Simulation summary

r2SCAN meta-GGA predicts that an O vacancy with added 2 F near the interface of amorphous SiO2 on amorphous InGaZnO4 (2.2 Å into the amorphous InGaZnO4 from interface 2) (remark: one site in one model; the defect moves or rebonds away from this site; an unsure charge correction; a lower structure may be missing; not checked against measurements) has a −ΔE for the capture of 2 free F atoms, E_F at the VBM of a-InGaZnO4 of 6.23 eV, an E_B (positive = exothermic binding) from 2 atomic F, midgap E_F in a-InGaZnO4 of 7.74 eV and a −ΔE for the capture of 2 free F atoms, E_F at the CBM of a-InGaZnO4 of 9.25 eV.
HISS gives complex of one oxygen vacancy and 2 fluorine atoms near the a-Al2O3/a-InGaZn4O7 interface (0.2 Å into the a-InGaZn4O7 from interface 2) (remark: one site in one model; a lower structure may be missing; not checked against measurements) a −ΔE for the capture of 2 free F atoms, E_F at the VBM of a-InGaZn4O7 of 4.28 eV and an E_B (positive = exothermic binding) from 2 atomic F, midgap E_F in a-InGaZn4O7 of 7.68 eV.